Within RPBE//rev-vdW-DF2, MoO(C2H5)Cl3* dissociation to MoO(C2H4)Cl3* + H* at the (110) surface of molybdenum (remark: this method puts whole depositions too far uphill) is found to have a ΔE_rxn (species adsorbed separately) of -0.70 eV.

Within r2SCAN on r2SCAN+rVV10 geometries, the reaction Si-N + HF → Si-F + H-N of one molecule with one Si-N bond in a-SiOCN containing 11 at.% H (Si40O40N18C10H14 cell) (at one 1.77 Å bond picked as typical, with the attacked Si bonded to 1 O, 2 N and 1 C, and the leaving N to 3 Si at angles of 107° and 122° to the bond) (remark: the same calculation in r2SCAN+rVV10 missed its lab check on reaction energies; the glass is a bond-switching model; the molecule splits at another bond first; the attacked bond doesn't fully break) is found to have an E(product) − E(empty glass) − E(free molecule) of 0.38 eV.

Within RPBE//rev-vdW-DF2, the reaction CH3CH* → CH2CH* + H* on Cu(111) (remark: not checked against measurements) is found to have a ΔE_rxn (species adsorbed separately) of 0.28 eV.

Within r2SCAN+rVV10//rev-vdW-DF2, the dissociation step H2(a) → 2 H(a) over Ru(10-15) with a Cp ligand density of 2.4 nm⁻² (1.69 nm² cell) (remark: not checked against measurements; the search may have missed a lower arrangement of the layer) is found to have a ΔE_rxn (species adsorbed separately) of -0.70 eV.

Within rev-vdW-DF2, the decomposition of adsorbed Al(CH3CH(CH2)CH3)2(Me-amd) to adsorbed Al(CH3CH(CH2)CH3)(Me-amd) and CH3CH(CH2)CH3 on the (110) surface of RhAl terminated by aluminum and rhodium (Me-amd: N,N'-dimethylacetamidinate) (remark: this method puts whole depositions too far uphill) is found to have a ΔE_rxn (species adsorbed separately) of -0.39 eV.

Within rev-vdW-DF2, RhCl2* dissociation to RhCl* + Cl* at the (211) surface of rhodium (remark: this method puts whole depositions too far uphill) is found to have a ΔE_rxn (species adsorbed separately) of -0.36 eV.

The reaction O-H* + HfCl4 → O-HfCl3* + HCl on amorphous WO3 with 4.1 OH per nm² (a model of tungsten's native oxide) (1.46 nm² cell) was studied in HSE06-D3(BJ)//r2SCAN+rVV10 (remark: not checked against measurements; one patch of a glass that a learned potential made), where its ΔE_rxn (separated reactants → adsorbed products) equals -1.09 eV, its reaction energy from the separated reactants to the separated products equals -0.87 eV and its energy of desorption of the volatile product equals 0.22 eV.

the reaction Co(CH3NC(CH3)NCH2)* → Co* + CH3NC(CH3)NCH2* on Co(0001) was studied in optB88-vdW//rev-vdW-DF2 (remark: this method puts whole depositions too far uphill), where its ΔE_rxn (species adsorbed separately) equals 0.23 eV.

Within rev-vdW-DF2, the reaction BHCl* → BCl* + H* on Ni(111) (remark: not checked against measurements) is found to have a ΔE_rxn (species adsorbed separately) of -0.41 eV.

The reaction O-H* + Ru(chd)(CO)3 → O-Ru(CO)3(chd·H)* (Ru(chd)(CO)3 = tricarbonyl(1,3-cyclohexadiene)ruthenium) at a full inhibitor layer of acetic acid (bound by AcOH + OH* → C2H3O2* + H2O; 3.4 per nm²), less one molecule per cell, on amorphous SiO2 with 4.1 OH/nm² (1.45 nm² cell) was studied in rev-vdW-DF2//r2SCAN+rVV10 (remark: not checked against measurements; one patch of a glass that a learned potential made; the slab has a lower form), where its ΔE_rxn (separated reactants → adsorbed products) equals 0.10 eV.

Within optB88-vdW//r2SCAN+rVV10, the reaction Ru(dmbd)(CO)2* + H2 → RuH(CO)2(dmbd·H)* (and then RuC8H12O2 leaves to the gas) on amorphous TiO2 (4.1 OH/nm²) after the reaction Ru(dmbd)(CO)3 → Ru(dmbd)(CO)2* + CO (1.46 nm² cell) (remark: not checked against measurements; one patch of a glass that a learned potential made) is found to have a ΔE_rxn (separated reactants → adsorbed products) of -0.39 eV, a reaction energy from the separated reactants to the separated products of 0.65 eV and an energy of desorption of the volatile product of 1.04 eV.

SiFI2(a) → SiFI(a) + I(a) on CoSi(100)-Co/Si was studied in r2SCAN+rVV10//rev-vdW-DF2 (remark: not checked against measurements; the slab's lower magnetic state isn't used), where its ΔE_rxn (species adsorbed separately) equals -0.07 eV.

Within rev-vdW-DF2//r2SCAN+rVV10, the reaction CH3* + H* → CH4(g) (recombinative desorption) at an atom of a step's edge and a top atom bonded to it (Si-CH3 and C-H) on 4H-SiC(000-1) with bilayer-height steps and H termination away from the reaction site (2.62 nm² cell) (remark: not checked against measurements) is found to have an overall reaction energy, products separated of 2.41 eV, a reaction energy ΔE before by-product desorption, products adsorbed of 2.24 eV and an energy required to desorb the gaseous product of 0.17 eV.

The reaction F* + H* → HF(g) (recombinative desorption) at the two atoms of one dimer (Si-F and Si-H) on otherwise H-terminated Si(001)-(2×1) (2.36 nm² cell) was studied in HSE06-D3(BJ)//r2SCAN+rVV10 with a ωB97M-V cluster correction (remark: not checked against measurements), where its energy of reaction including desorption of the gaseous product equals 3.26 eV, its reaction energy (to the adsorbed products, before desorption) equals 3.00 eV and its ΔE_des (gaseous product) equals 0.26 eV.

Within rev-vdW-DF2, the reaction CH3CH* → CH3C* + H* on Pt(111) (remark: not checked against measurements) is found to have a ΔE_rxn (species adsorbed separately) of -0.82 eV.

Within RPBE//rev-vdW-DF2, CH2CCH* dissociation into CH2C* and CH* on the N/Ti-terminated TiN(100) surface (remark: not checked against measurements) is found to have a ΔE_rxn (species adsorbed separately) of 1.89 eV.

The reaction B-C + H2O → B-OH + H-C of one molecule with one B-C bond in a-SiBCN containing 8 at.% H (Si28B24N54C8H10 cell) (at one 1.59 Å bond picked for a low transition state, with the attacked B bonded to 2 N and 1 C, and the leaving C to 3 B and 1 Si at angles of 99°, 116° and 126° to the bond) was studied in rev-vdW-DF2 on r2SCAN+rVV10 geometries (remark: the same calculation in r2SCAN+rVV10 missed its lab check on reaction energies; the glass is a bond-switching model; this glass's gap and easiest reactions may be those of defects), where its E(product) − E(empty glass) − E(free molecule) equals -1.61 eV.

Within optB88-vdW//r2SCAN+rVV10, the reaction RuCpEt(CO)2 → Ru(C5H5)(CO)2* + Et* (RuCpEt(CO)2 = dicarbonyl(cyclopentadienyl)(ethyl)ruthenium) on amorphous HfO2 with 6.7 OH/nm² (1.19 nm² cell) (remark: not checked against measurements; one patch of a glass that a learned potential made) is found to have a ΔE_rxn (separated reactants → adsorbed products) of 0.28 eV.

Within RPBE//r2SCAN+rVV10, the etch step *AlCl2 + *Cl → AlCl3(g) (the Al is an adatom, and takes Cl from the terrace) on NiAl(110) with 4.3 Cl per square nanometre adsorbed on its terrace (0.92 nm² cell) (remark: not checked against measurements) is found to have a ΔE_rxn including desorption of the products of 0.50 eV, an E_rxn to the adsorbed product state of -0.14 eV and an E_des(product) of 0.63 eV.

Within optB88-vdW//rev-vdW-DF2, the reaction CH2NH2(a) → CHNH2(a) + H(a) on δ-Ni2Si(100), Ni termination, b < a < c axis convention (remark: not checked against measurements) is found to have a ΔE_rxn (species adsorbed separately) of 0.45 eV.

SiH3SiH2 dissociation into SiH3 and SiH2 on the Si-terminated (011) surface of PtSi (lattice axes b < a < c) was studied in RPBE//rev-vdW-DF2 (remark: not checked against measurements), where its ΔE_rxn (species adsorbed separately) equals -0.27 eV.

Within optB88-vdW//rev-vdW-DF2, CH3CNCH* dissociation to CH2CNCH* + H* at the (111) surface of iridium (remark: not checked against measurements) is found to have a ΔE_rxn (species adsorbed separately) of 0.00 eV.

Within RPBE//rev-vdW-DF2, scission of surface-bound CH3C into surface-bound CH3 and a carbon adatom on the Si termination of NbSi2(10-12) (remark: not checked against measurements) is found to have a ΔE_rxn (species adsorbed separately) of 0.46 eV.

The reaction Al-O + HBr → Al-Br + H-O of one molecule with one Al-O bond in vitreous Al2O3 (at one 1.79 Å bond picked as typical, with the attacked Al bonded to 4 O, and the leaving O to 3 Al at angles of 125° and 134° to the bond) was studied in rev-vdW-DF2 on r2SCAN+rVV10 geometries (remark: the same calculation in r2SCAN+rVV10 missed its lab check on reaction energies; a learned potential made the glass; other bonds change too; the search is unsure in glasses with a metal; the molecule falls apart with no barrier), where its E(product) − E(empty glass) − E(free molecule) equals 3.40 eV.